Computed values

Formula, Theory, Remark, "dTS(Mo-C), breaking bond [Å]", TS imaginary mode frequency with a frozen slab (absolute value) [cm-1], net charge on the adsorbate at the saddle point (Bader partitioning) [e], ΔZPE‡ (forward) [eV]
Mo(C6H6)2* → Mo(C6H6)* + C6H6* on the Mo/Si-terminated tetragonal MoSi2(110) surface, rev-vdW-DF2, DFT didn't follow the whole path, 2.33, 307, 0.13, -0.12